Simulation summary

HfTiPd [Pnma]
functional: PBEsol
average volume per atom: 17.9 Å³ per atom